Calculated properties

With r²SCAN+rVV10, we obtain for the (10-10) surface of hexagonal (P-3m1) La2O3 (chemical potential of water -1.5 eV, referenced to the energy of a free H2O molecule at 0 K, lowest-energy termination identified) (remark: not checked against measurements) a water coverage of 4.2 H2O per nm².
Calculations on the (0001) surface of wurtzite (P63mc) ZnO (with water at a chemical potential of -1.5 eV from a free molecule's energy at 0 K, lowest termination found, mean of both sides, with OH⁻ added on the polarization's positive face and H⁺ added on its negative one) with r²SCAN+rVV10 (remark: not checked against measurements) yield a water coverage of 2.8 H2O per nm².
With r²SCAN+rVV10, we obtain for the (100) surface of α-PbO2-type (Pbcn) GeO2 (with water at a chemical potential of -1.5 eV from a free molecule's energy at 0 K, lowest termination found) (remark: not checked against measurements) a water coverage of 3.9 H2O per nm².